formula	symmetry	system	functional	remark	result
wz-GaN:Li,Hf with 12.5% Li and 25% Hf as percentages of all cation sites	-	stress-free, Ga₃₀Hf₁₂Li₆N₄₈ SQS supercell, one configuration	r2SCAN+rVV10	the same calculation in HSE06 missed its lab check	theoretical band gap Eg (counting any defect levels) 2.0 eV
tin at the coincidence-lattice interface of copper (111) with the nitrogen-terminated (0001) face of WC-type TaN	-	solute coverage 1 atom per 0.66 nm², 4:3 coincidence cell, 30° rotation, TaN strained -0.6% and -0.6%	RPBE	not checked against measurements; an idealized interface, with no sites tried inside the TaN	solute binding energy at the most stable site relative to a substitutional site in bulk Cu, negative if bound -0.02 eV
amorphous SiO₂ with one OH group per six Si atoms (Si₃₆O₇₅H₆ model)	-	reaction Si-O + HF → Si-F + H-O of one molecule with one Si-O bond, reaction at the bond whose TS lies lowest of those examined	r2SCAN on r2SCAN+rVV10 geometries	barely checked against measurements; the glass is a bond-switching model; probably about 0.2 eV too low, to judge by coupled cluster on molecules; the attacked bond doesn't fully break	Ea (from the molecule's lowest state next to the bond) 0.97 eV
amorphous multicomponent oxide with In, Ga and Zn cations in a mole ratio of 5:1:6	-	O atom (neighbours In at 2.14 Å (which has 5 O), In at 2.14 Å (5 O), In at 2.20 Å (5 O), Zn at 2.33 Å (4 O); 2.58 Å from the defect) at an O vacancy holding two H (charge 0; as two H on metals; the missing O was bonded to 3 In; nearest metals In at 2.0 Å, In at 2.4 Å, In at 2.5 Å, In at 2.6 Å and In at 3.1 Å)	DFT (r2SCAN)	not checked against measurements; a learned potential made the glass; includes a lasting rearrangement of the glass; with the core hole its sign may differ	O 1s binding energy shift in the initial-state approximation, relative to the O mean in the pristine film 0.29 eV; initial-state chemical shift of the O 1s XPS binding energy from the same atom's defect-free value -0.46 eV
tetragonal Nb₅Si₃	I4/mcm	-	r2SCAN+rVV10//rev-vdW-DF2	not checked against measurements	Gibbs formation energy at 200 °C, harmonic phonons -0.722 eV/atom; Gibbs formation energy at 300 °C, harmonic phonons -0.716 eV/atom; Gibbs formation energy at 400 °C, harmonic phonons -0.710 eV/atom
amorphous InGaZnO4	-	12 O atoms (those within 4 Å of the defect) at an O vacancy (charge +2; the missing O was bonded to 3 In and 1 Zn; nearest metals Zn at 1.7 Å, In at 2.2 Å, In at 2.3 Å, Ga at 3.1 Å and Ga at 3.3 Å)	DFT (r2SCAN)	not checked against measurements; a learned potential made the glass; includes a lasting rearrangement of the glass; without the cell's charged background, about 0.2 eV higher per unit of positive charge	mean O 1s binding energy shift in the initial-state approximation, relative to the same atoms without the defect -0.05 eV
TaCl₅ adsorbed on freestanding monolayer h-BN	-	coverage 0.74 × 10¹⁴ cm⁻², molecular state	r2SCAN+rVV10	-	E_def(surface) 0.02 eV; deformation energy of the adsorbate 0.10 eV; interaction energy of the deformed adsorbate and surface -0.58 eV; adsorption energy contribution from nonlocal vdW correlation -0.37 eV; adsorption-induced change in zero-point energy 0.01 eV; highest adsorbate harmonic frequency 426 cm⁻¹
WSi₂ (210)	-	C11b structure, unreconstructed, vicinal to (110)	RPBE on rescaled PBEsol geometries	not checked against measurements	E_surf 2.3 J/m2
diamond cubic Si	Fd-3m	interstitial Pt	DD-RSH-CAM	-	distance between Pt and its nearest neighbor Si in the 0 charge state 2.38 Å
β-phase Si₃N₄ (0001) surface functionalized with NH₂ at 6.0 groups/nm² and NH at 6.0 groups/nm²	-	etch step (*N)2(*NH)Si(OCH3) + HF(g) + H2O(g) → (*N)2SiF(OCH3)···*NH2 + H2O(g) (HF adding across the Si-N back bond (to *NH), with H2O as the proton's relay), 1.50 nm² supercell	rev-vdW-DF2//r2SCAN+rVV10	r2SCAN+rVV10 missed its lab check on barriers	forward barrier from the adsorbed state 1.09 eV; saddle-point energy relative to the separated-reactant asymptote -0.13 eV; ΔE‡_rev (from an intermediate) 0.37 eV; ΔE_overall (maximum of later-state minus earlier-state energy, incl. desorption) 1.48 eV
a 3-atom Pt cluster on bare GaN(10-10)	-	unreacted with the surface	DFT (PBEsol)	the same calculation in r2SCAN+rVV10 missed its lab check	energy of the heaped or upright form less the flat-lying form 0.69 eV
the aqueous cleavage of the Si-N bond of Si(OH)3-NHSi(CH3)3 (a cluster model of SiCN) by F⁻	-	3 further explicit waters, etchant at 1 mol/L, associative path	ωB97M-V/C-PCM//B3LYP-D4	this method missed its lab check; ωB97M-V's Si-N barriers are far below those from measured etch rates	Gibbs free energy barrier at 25 °C (largest rise from the reactants or any preceding minimum) 67.1 kJ mol⁻¹; common logarithm of the transition-state theory (TST) rate per bond per second in 1 molar etchant at 25 °C 1.0
amorphous In-Ga oxide (In:Ga = 1:1)	-	O atom (neighbours Ga at 1.87 Å (which has 4 O), Ga at 1.88 Å (4 O), Ga at 1.91 Å (3 O); 3.16 Å from the defect) at an O vacancy (charge 0; the missing O was bonded to 2 In and 1 Ga; nearest metals Ga at 1.5 Å, In at 1.7 Å, In at 2.7 Å, Ga at 3.1 Å and Ga at 3.2 Å)	DFT (r2SCAN)	such values missed their lab check; a learned potential made the glass	¹⁷O QCC (C_Q) 5.04 MHz; η (EFG) 0.63
bimolecular gas-phase exchange ReF₆ + Al(CH₃)₃ → Re(CH₃)F₅ + Al(CH₃)₂F	-	-	transition-state theory with Eckart tunneling on r2SCAN-D4//ωB97X-D3(BJ)	not checked against measurements; strong spin-orbit coupling is left out	log₁₀[k∞(100 °C)/(cm³ molec⁻¹ s⁻¹)] -16.1; log₁₀[k∞(200 °C)/(cm³ molec⁻¹ s⁻¹)] -15.8; log₁₀[k∞(300 °C)/(cm³ molec⁻¹ s⁻¹)] -15.6; log₁₀[k∞(400 °C)/(cm³ molec⁻¹ s⁻¹)] -15.5
amorphous SiO₂ with a methylated surface, used as a model of SiOCH, having 2.8 Si-CH₃ and 1.4 OH per square nanometer	-	reaction MeSO3H → O3SMe* + H* (by O-H scission, opening one of the surface's Si-O bonds; MeSO3H = methanesulfonic acid), 1.45 nm² slab cell, gas phase at 10 Pa	transition-state theory on r2SCAN+rVV10	this method missed its lab check on sticking probabilities; one patch of a glass that a learned potential made; the product can fall back, so it assumes a further step that takes 1 s; the slab may have a lower form; with estimated vibrations	log10 of the net turnover frequency in s⁻¹ at 150 °C, neglecting competing reactions -19.2; log10 of the net turnover frequency in s⁻¹ at 250 °C, neglecting competing reactions -18.3; log10 of the net turnover frequency in s⁻¹ at 350 °C, neglecting competing reactions -17.7; log10 of the net turnover frequency in s⁻¹ at 450 °C, neglecting competing reactions -17.2
CH₃C adsorbed on Si/Ti-terminated Ti₅Si₃(0001)	-	1.44 nm² surface supercell	RPBE//rev-vdW-DF2	not checked against measurements; its magnetic state may differ from rev-vdW-DF2's; the program warned about an electronic state	E_form per adsorbate (mean, 2.8 nm⁻², reference states CH₄(g), H₂(g)) 1.83 eV; E_form per adsorbate (mean, 5.6 nm⁻², reference states CH₄(g), H₂(g)) 2.29 eV; E_form per adsorbate (mean, 6.9 nm⁻², reference states CH₄(g), H₂(g)) 2.45 eV; E_form per adsorbate (mean, 8.3 nm⁻², reference states CH₄(g), H₂(g)) 2.60 eV; E_form per adsorbate (mean, 9.0 nm⁻², reference states CH₄(g), H₂(g)) 2.78 eV